| crystal | symmetry | theory | states at Fermi level with spin-orbit coupling [per eV per atom] |
|---|---|---|---|
| In5Sn4Bi2 | C2/m | r²SCAN | 0.45 |